Computed values

Mg5ZnIn2 (C2/m), Cd substituting for In, 1 in 8; PET-OMat-S (machine-learned potential); substitution energy -0.05 eV
rhombohedral BaRh2Sb (#166), Pb_Sb, substitution level 1/8; PBEsol; substitution energy 1.25 eV
TaIr (Pmma), Sb substituting for Ta (site 1 of 2), 1 in 12; HSE06 (remark: doubtful: it includes the strain energy of another functional's geometry); substitution energy 1.62 eV
rhombohedral Ta2NiAl3 (#166), Pb_Al, substitution level 1/12; HSE06; substitution energy 2.58 eV
tetragonal CaIrAl4Si2 (#123), Ta_Ca, substitution level 1/4; rMS-RPBEl (remark: doubtful: it includes the strain energy of another functional's geometry); substitution energy 4.15 eV
cubic Ti4Ni2O (#227), Fe_Ni, substitution level 1/8; HSE06; substitution energy 1.18 eV
tetragonal Ni2GaO4 (#141), Fe_Ga, substitution level 1/4; PBEsol; substitution energy 2.03 eV
tetragonal rubidium tetracyanoborate (RbBC4N4) (#88), Si_B, substitution level 1/4; BEEF-vdW (remark: doubtful: it includes the strain energy of another functional's geometry); substitution energy 2.61 eV
orthorhombic PbCd3SSe3 (#25), Sb_Pb, substitution level 1/4; HSE06 (remark: doubtful: it includes the strain energy of another functional's geometry); substitution energy 1.41 eV
Zn3SbI3 (Pm), Ge substituting for Sb, 1 in 4; HSE06 (remark: doubtful: it includes the strain energy of another functional's geometry); substitution energy 1.50 eV
tetragonal Cd5OS4 (#119), Te_S (site 2 of 2), substitution level 1/12; MACE-MPA-0 (machine-learned potential); substitution energy 0.71 eV
ScSbSe2Te, S_Te (next to 3 Sb) in a sheet, substitution level 1/6; vdW-DF3-opt2 (remark: doubtful: it includes the strain energy of another functional's geometry); substitution energy -0.47 eV
MAX-phase Ta2GaC, Pd_Ta, substitution level 1/16; HSE06; substitution energy 2.18 eV
α-NbPd3, Hf_Pd (site 1 of 2), substitution level 1/27; rVV10 (remark: doubtful: it includes the strain energy of another functional's geometry); substitution energy 0.25 eV
orthorhombic MgCd2S3 (#71), Se_S (site 2 of 2), substitution level 1/15; HSE06; substitution energy 0.23 eV
rhombohedral Zn7Se5Te2 (#160), Cl_Se (site 2 of 5), substitution level 1/15; PBEsol (remark: doubtful: it relaxed to a cell whose proportions differ from the given one's by over 8%); substitution energy 1.05 eV
Hf4TaSe10 (P-1), Ti substituting for Hf (site 1 of 2), 1 in 8; vdW-DF-cx (remark: doubtful: it includes the strain energy of another functional's geometry); substitution energy 0.56 eV
monoclinic Ag2HgSnS2Te2 (#5), In_Hg, substitution level 1/4; AM05 (remark: doubtful: it includes the strain energy of another functional's geometry); substitution energy -0.29 eV
ilmenite-type CuVO3 (#148), Ir_V, substitution level 1/8; r2SCAN+rVV10; substitution energy 6.51 eV
orthorhombic ScAgZrSe4 (#74), Lu_Sc, substitution level 1/4; r2SCAN; substitution energy -0.27 eV
cubic Ba4CaNb3O12 (#229), Zr_Nb, substitution level 1/6; r2SCAN-L (remark: doubtful: it includes the strain energy of another functional's geometry); substitution energy -2.21 eV
Cs4In2S5 (P-1), Rb substituting for Cs (3-fold site), 1 in 16; PBEsol; substitution energy 0.13 eV
triclinic SnGe4Si (#1), Pb_Sn (next to 2 Ge and 2 Si), substitution level 1/4; PBEsol; substitution energy 0.68 eV
rhombohedral ordered YTe0.5Se0.5 (#160), P_Se, substitution level 1/7; HSE06; substitution energy -0.14 eV